Computed values

Within r²SCAN, an O atom (bonded to 1 In and 2 Ga; 2.97 Å from the defect) at an O vacancy holding two H (charge 0; as two H on metals; the missing O was bonded to 2 Ga and 1 Zn; nearest metals Ga at 1.9 Å, Zn at 2.1 Å, Ga at 2.2 Å, In at 3.4 Å and Ga at 3.7 Å) in amorphous InGaZnO4 with a low mass density of 5.24 g cm⁻³ (remark: not checked against measurements; a learned potential made the glass; with the core hole its sign may differ) is found to have an initial-state O 1s core-level shift (CLS) from the mean O binding energy in the defect-free film of 0.20 eV and a ΔEB(O 1s, initial state) with respect to the same site in the defect-free cell of 0.12 eV.